Simulation summary

TlPtTa (F-43m); MS2; formation energy from the elements: -0.11 eV per atom